Calculated properties

formula & functional & remark & energy change on adsorbing a free atom at the step's foot (negative if bound) [eV] \\
\hline
a single Fe adatom at an A step (with a square microfacet) of Ir(111) & RPBE & the same calculation in r2SCAN+rVV10 missed its lab check on metal adatoms & -4.865 \\